Compound & Case & Theory & Remark & Adsorption energy (negative if bound) [eV] \\
\hline
SnBr$_{4}$ on the hydroxylated (0001) face of alpha-phase Al$_{2}$O$_{3}$ bearing 15.3 bridging OH nm⁻² & undissociated, 0.73 molecules/nm² & r²SCAN+rVV10 & not checked against measurements; a bond of the surface opens & -0.88 \\
AlMe2Cl adsorbed on bare amorphous HfO2 & coverage 0.84 per nm², intact & ωB97M-V//r²SCAN+rVV10 & not checked against measurements; one small patch, and a learned potential made the glass; counts from the monomer, though the vapour can be largely dimers & -3.36 \\